Calculated properties

Calculations on monoclinic Cu2HgSiTe2S2(100) (No. 5) with r2SCAN+rVV10 yield an E_vac − E_CBM (semilocal DFT) of 4.15 eV and a semilocal IP of 4.56 eV.
Calculations on rhombohedral BaSb2B2O7(0001) (No. 155) with r2SCAN+rVV10 yield an E_vac − E_CBM (semilocal DFT) of 3.43 eV and a semilocal IP of 6.30 eV.
Calculations on the (001) surface of RbAlF4 (P4/mbm) with r2SCAN+rVV10 yield an E_vac − E_CBM (semilocal DFT) of -1.98 eV and a semilocal IP of 6.24 eV.
Calculations on orthorhombic ZnAl2GeN4(010) (No. 31) with r2SCAN+rVV10 (remark: about 0.6 eV less on a face of like energy) yield an E_vac − E_CBM (semilocal DFT) of 2.90 eV and a semilocal IP of 6.44 eV.
With r2SCAN+rVV10, we obtain for cubic CoSbSe(100) (No. 198) an E_vac − E_CBM (semilocal DFT) of 4.55 eV and a semilocal IP of 5.25 eV.
With r2SCAN, we obtain for palmierite-type Sr3(PO4)2(0001) an E_vac − E_CBM (semilocal DFT) of -1.85 eV and a semilocal IP of 4.60 eV.
With r2SCAN, we obtain for the (001) surface of Ruddlesden-Popper Ba2ZrO4 (I4/mmm) an E_vac − E_CBM (semilocal DFT) of 0.34 eV and a semilocal IP of 3.95 eV.
Calculations on chalcopyrite AgAlTe2(110) with r2SCAN+rVV10 yield an E_vac − E_CBM (semilocal DFT) of 3.45 eV and a semilocal IP of 5.36 eV.
With r2SCAN+rVV10, we obtain for orthorhombic lithium calcium phosphide LiCaP(210) (No. 62) (remark: about 1.7 eV less on a face of like energy) an E_vac − E_CBM (semilocal DFT) of 2.58 eV and a semilocal IP of 4.18 eV.
With r2SCAN+rVV10, we obtain for rhombohedral iridium fluoride IrF3(01-12) (No. 167) (remark: about 0.4 eV less on a face of like energy) an E_vac − E_CBM (semilocal DFT) of 5.74 eV and a semilocal IP of 7.47 eV.
With r2SCAN+rVV10, we obtain for cubic Na3SbSe3(100) (No. 198) (remark: about 0.6 eV more on a face of like energy) an E_vac − E_CBM (semilocal DFT) of 2.61 eV and a semilocal IP of 4.93 eV.
With r2SCAN+rVV10, we obtain for perovskite CaZrS3(010) (No. 62) (remark: from the mean of two faces 1.5 eV apart; about 0.9 eV more on a face of like energy) an E_vac − E_CBM (semilocal DFT) of 4.18 eV and a semilocal IP of 5.71 eV.
With r2SCAN, we obtain for perovskite CaMnO3(100) (No. 62) an E_vac − E_CBM (semilocal DFT) of 5.27 eV and a semilocal IP of 6.65 eV.
Calculations on monoclinic potassium sodium tungsten oxide KNa3WO5(001) (No. 12) with r2SCAN+rVV10 yield an E_vac − E_CBM (semilocal DFT) of -0.17 eV and a semilocal IP of 4.08 eV.
Calculations on monoclinic NaGa(SO4)2(001) (No. 12) with r2SCAN+rVV10 yield an E_vac − E_CBM (semilocal DFT) of 0.81 eV and a semilocal IP of 6.18 eV.
Calculations on the (010) surface of CsYCdSe3 (Cmcm) with r2SCAN+rVV10 yield an E_vac − E_CBM (semilocal DFT) of 0.64 eV and a semilocal IP of 3.30 eV.
Calculations on the (010) surface of Zn3WN4 (Pmn21) with r2SCAN+rVV10 yield an E_vac − E_CBM (semilocal DFT) of 2.78 eV and a semilocal IP of 5.76 eV.
Calculations on cubic niobium iron antimonide NbFeSb(110) (No. 216) with r2SCAN+rVV10 yield an E_vac − E_CBM (semilocal DFT) of 3.61 eV and a semilocal IP of 4.35 eV.
Calculations on monoclinic KNbOI4(100) (No. 5) with r2SCAN+rVV10 yield an E_vac − E_CBM (semilocal DFT) of 5.40 eV and a semilocal IP of 6.24 eV.
Calculations on orthorhombic In3AsO7(011) (No. 63) with r2SCAN+rVV10 (remark: the crystal distorts in a learned potential) yield an E_vac − E_CBM (semilocal DFT) of 5.86 eV and a semilocal IP of 7.38 eV.
Calculations on sodalite-type Ca4Al6O13(110) with r2SCAN+rVV10 (remark: a learned potential puts a cut that couldn't be used 1.15 J/m² lower) yield an E_vac − E_CBM (semilocal DFT) of 2.47 eV and a semilocal IP of 6.90 eV.
With r2SCAN+rVV10, we obtain for orthorhombic cadmium beryllium sulfide CdBeS2(010) (No. 33) an E_vac − E_CBM (semilocal DFT) of 3.32 eV and a semilocal IP of 6.44 eV.
With r2SCAN+rVV10, we obtain for palmierite-type Ba3Nb2O8(10-11) (remark: edges about 1.4 eV deeper on a face of like energy) an E_vac − E_CBM (semilocal DFT) of -0.21 eV and a semilocal IP of 5.02 eV.
With r2SCAN+rVV10, we obtain for orthorhombic strontium lead oxide Sr2PbO4(111) (No. 55) an E_vac − E_CBM (semilocal DFT) of 3.01 eV and a semilocal IP of 4.87 eV.
Calculations on rhombohedral lithium zirconium iodide Li2ZrI6(0001) (No. 148) with r2SCAN+rVV10 yield an E_vac − E_CBM (semilocal DFT) of 4.39 eV and a semilocal IP of 6.29 eV.
With r2SCAN+rVV10, we obtain for the (100) surface of RaCa3Ti4O12 (I4mm) (remark: from the mean of two faces 2.6 eV apart; about 1.2 eV more on a face of like energy; a learned potential puts a cut that couldn't be used 0.12 J/m² lower) an E_vac − E_CBM (semilocal DFT) of 2.49 eV and a semilocal IP of 5.08 eV.
Calculations on tetragonal lithium aluminum telluride LiAlTe2(101) (No. 122) with r2SCAN yield an E_vac − E_CBM (semilocal DFT) of 2.85 eV and a semilocal IP of 5.63 eV.
With r2SCAN+rVV10, we obtain for the (001) surface of Hf2Se3S3 (Pm) (remark: from the mean of two unlike faces) an E_vac − E_CBM (semilocal DFT) of 4.63 eV and a semilocal IP of 5.50 eV.
With r2SCAN+rVV10, we obtain for the (100) surface of SiTeS (P21/c) an E_vac − E_CBM (semilocal DFT) of 3.60 eV and a semilocal IP of 5.75 eV.
With r2SCAN+rVV10, we obtain for orthorhombic ScAsTe(101) (No. 62) an E_vac − E_CBM (semilocal DFT) of 4.03 eV and a semilocal IP of 4.31 eV.
With r2SCAN+rVV10, we obtain for monoclinic bismuth mercury selenide Bi2HgSe4(001) (No. 12) an E_vac − E_CBM (semilocal DFT) of 4.29 eV and a semilocal IP of 5.19 eV.
Calculations on the (100) surface of Cu2SnSeS2 (Cmc21) with r2SCAN+rVV10 (remark: about 0.3 eV more on a face of like energy) yield an E_vac − E_CBM (semilocal DFT) of 4.77 eV and a semilocal IP of 4.90 eV.